DD-PBE0 + transition-state theory with r2SCAN prefactors run on interstitial H in non-crystalline In-Ga oxide of metal ratio In:Ga = 1:5, site-averaged value (remark: a learned potential made the glass; not checked against measurements; in r2SCAN it would probably ionise first at some sites) finished: log10 of the hop rate (s⁻¹) for the lowest-barrier H jump between metal atoms, charge state -1, 100 °C = 2.2, log10 of the hop rate (s⁻¹) for the lowest-barrier H jump between metal atoms, charge state -1, 250 °C = 5.3, log10 of the hop rate (s⁻¹) for the lowest-barrier H jump between metal atoms, charge state -1, 400 °C = 7.1
r2SCAN+rVV10 run on wz-Al0.83Sc0.17N with a cation-site Gd concentration of 2.08%, zero stress, single Al39Sc8GdN48 SQS, lowest-energy unconstrained switching path found, 48 f.u. reversed (remark: 4f levels left out) finished: volume per cation site at the transition state = 22.53 Å3, lattice parameter ratio c/a of the transition-state structure = 1.581, calculated band gap (at the transition state) = 3.56 eV
PBEsol run on wurtzite AlN with Ca on 8.33% of the cation sites and Ti on 8.33% of the cation sites, (0001) film at -2% biaxial strain, one quasi-random Al40Ca4Ti4N48 cell, single domain (remark: the same calculation in r2SCAN+rVV10 missed its lab check) finished: d33,f (clamped film, out-of-plane) = 4.14 pm/V
r2SCAN run on amorphous In-Zn-O with In:Zn = 1:1, Zn atom (bonded to 4 O; 3.93 Å from the defect) at interstitial H (charge -1; as a hydroxyl; nearest metals Zn at 2.5 Å, In at 2.6 Å, In at 2.7 Å, Zn at 2.8 Å and In at 2.8 Å) (remark: not checked against measurements; a learned potential made the glass; it may ionize in a larger cell; metals trap two of the electrons, and in HSE06 such forms are almost never as stable as charge +1; includes a lasting rearrangement of the glass; without the cell's charged background, about 0.2 eV higher per unit of positive charge; with the core hole its sign may differ) finished: initial-state contribution to the Zn 1s binding energy shift from the average over Zn atoms in the defect-free film = -0.17 eV, Zn 1s binding energy shift in the initial-state approximation, relative to the same atom without the defect = -0.27 eV
r2SCAN+rVV10 run on amorphous Al2O3 slab bearing 7.2 OH per square nanometer of surface, band of the Al-O stretch of OH bonded to Al (mixed with the bend of OH bonded to Al; the 3rd highest in wavenumber of 3 such; one mode per cell), cell area 1.1 nm² (remark: not checked against measurements; one small patch, and a learned potential made the glass; less sure, as it couples to atoms that were held) finished: absolute IR intensity A per cell (E-field perpendicular to the surface) = 58 km/mol
r2SCAN on HSE06 geometries run on Si, antimony–nitrogen defect pair (Sb(Si)–N(i)), charge +1, spin 1/2, about Cs symmetry, nucleus: Si with 1 N at 1.73 Å and 2 Si at 2.29 Å, with the most spin (remark: sensitive to the k-mesh) finished: Voronoi atomic spin population ρ = 0.406 electrons
r2SCAN+rVV10 run on a-GeS2, one Ar atom (remark: not checked against measurements; a learned potential made the glass; in some cells the top is approximate, as no saddle converged, or what the saddle joins is unconfirmed, or the barrier is only a lower bound for its path) finished: median E_a for permeation (highest transition state on the easiest route through the glass vs. the free gas, n = 5 cells) = 0.56 eV, ZPE-corrected E_a for permeation (energy maximum on the lowest-barrier route through the amorphous solid, relative to the free gaseous permeant, median of 5 cells) = 0.58 eV, activation energy for diffusion, from the most stable site to the top of the easiest path through the glass (median of 5 cells) = 0.78 eV, activation energy for diffusion with ZPE correction (peak of the most favourable route through the glass, measured from the lowest-energy site, median across 5 cells) = 0.79 eV
HSE06-D3(BJ)//r2SCAN+rVV10 run on wurtzite-type CoO(0001) surface with a bridging OH coverage of 5.7 nm⁻² (model of the native oxide of Co), reaction [C2H3O2]* + Ru(tmm)(CO)3 → [C2H3O2]Ru(tmm)(CO)2* + CO (Ru(tmm)(CO)3 = tricarbonyl(trimethylenemethane)ruthenium) at a full inhibitor layer of acetic acid (bound by AcOH + OH* → C2H3O2* + H2O; 5.7 per nm²), 1.40 nm² supercell (remark: not checked against measurements) finished: reaction energy with the products still adsorbed, referenced to the separated reactants = 1.33 eV, energy of the separated products relative to the separated reactants = 1.35 eV